Calculated properties

LiZn2AlO4 (I-42m)
functional: DFT (PBEsol)
wavenumber of the lowest-lying optical phonon at the Brillouin zone centre (negative if imaginary): 155.4 cm^-1
mean electronic dielectric constant ε_∞: 3.596
Tr(κ_L)/3 at 300 K: 22.96 W m-1 K-1
lattice contribution to the thermal conductivity normal to the c axis at 300 K: 22.42 W m-1 K-1
lattice thermal conductivity κ_L along c at 300 K: 24.05 W m-1 K-1
average lattice thermal conductivity of the isotopically pure crystal at 300 K: 24.84 W m-1 K-1

Mg4STe3 (Amm2)
functional: r2SCAN+D3(BJ)
volume: 30.1 Å³/atom

Pb3ZnSeTe3 (Cm)
functional: r2SCAN meta-GGA
remark: doubtful
total (electronic + ionic) dielectric constant: 32.5

CsRbAu2F8 (Imm2)
functional: r2SCAN+D3(BJ)-ATM
volume: 17.7 Å³/atom

CaSi2O5 (C2/c), on the lattice of CaGe2O5
functional: r2SCAN meta-GGA
remark: without LO-TO splitting
highest phonon wavenumber at q = 0 (without LO–TO splitting): 894 cm^-1

InAl3Sb2P2 (P3m1), +1.5% uniaxial strain along [1-100]
functional: PET-MAD-S 1.6 (machine-learned potential)
remark: without LO-TO splitting
highest phonon wavenumber at q = 0 (without LO–TO splitting): 425 cm^-1

LiCa2AlO4 (I-42m)
functional: DFT (PBEsol)
E_f: -2.72 eV/atom

Rb2TeBrCl5 (Cm)
functional: rev-vdW-DF2
remark: doubtful: it includes the strain energy of another functional's geometry
alloy formation enthalpy from the I4/m parent compounds Rb2TeBr6 and Rb2TeCl6: 3.684 meV atom⁻¹

SrLi2SiTe4 (I-42m), +0.8% biaxial strain in the (001) plane
functional: r2SCAN meta-GGA
volume: 30.5 Å³/atom

K2InBiCl6 (R3)
functional: DFT-LDA
remark: doubtful: it includes the strain energy of another functional's geometry
E_f: -1.49 eV/atom

SrCd3S4 (P4/mmm)
functional: PET-OMAD-S (machine-learned potential)
elastic stiffness constant C44: 25.77 GPa
Poisson's ratio (Hill): 0.286
polycrystalline longitudinal elastic wave velocity v_l: 4.489 km s⁻¹
isotropic aggregate V_S: 2.457 km s⁻¹
Debye temperature (elastic): 293.2 K

CaRuO4 (I41/a), -1% biaxial strain in the (001) plane
functional: vdW-DF-cx
magnetic moment: 0.00 μB per atom

In4NPSbAs (I-4)
functional: HSE06 hybrid DFT
calculated lowest direct bandgap: 0.263 eV

YCoGa2 (Cmcm)
functional: DFT (PBEsol)
incompressibility: 102 GPa

Rb2Na2SeTe (P4mm)
functional: r2SCAN meta-GGA
volume: 34.3 Å³/atom

LaIr3B2 (P6/mmm)
functional: HSE06 hybrid DFT
remark: doubtful: it relaxed to a cell whose proportions differ from the given one's by over 8%; without LO-TO splitting
highest phonon wavenumber at q = 0 (without LO–TO splitting): 666 cm^-1

CdGeP2 (P-4m2)
functional: r2SCAN meta-GGA
density ρ: 4.559 g/cc
nearest-neighbor distance averaged over all atoms: 2.410 Å
cell length a: 3.888 Å
c-axis lattice parameter: 5.952 Å
avg. NN distance at the Cd site (4 neighbors): 2.531 Å
measured: CdGeP2 (chalcopyrite, I-42d): density = 4.48 g/cm³

MgCd2S3 (P-3m1), -1.5% biaxial strain in the (0001) plane, other dimensions held
functional: r2SCANh
calculated lowest direct bandgap: 2.630 eV

MoGaO3 (P21/m)
functional: r2SCAN+rVV10
remark: not the ground state
largest atomic spin magnetic moment: 1.953 μ_B

TaVWRu (P4mm), -4.5% uniaxial strain along [110]
functional: MS0
volume: 14.7 Å³/atom

Cd3ZnSe3Te (Cm), at 1.5 GPa
functional: HSE06 hybrid DFT
calculated lowest direct bandgap: 1.399 eV

Sm2ZnAl (P4/mmm), on the lattice of Sm2ZnIn
functional: PBEsol+SOC
electronic DOS in a window of about ±0.2 eV centered on the Fermi energy: 4.407 states/eV per atom
largest atomic spin magnetic moment: 5.461 μ_B
max. abs. orbital moment on a single atom: 1.693 μ_B

Ca2SbPtN2 (Pmmm)
functional: DFT (PBEsol)
volume: 17.8 Å³/atom

Zn3Al (C2/m)
functional: HSE06 hybrid DFT
calculated band gap: 0.00 eV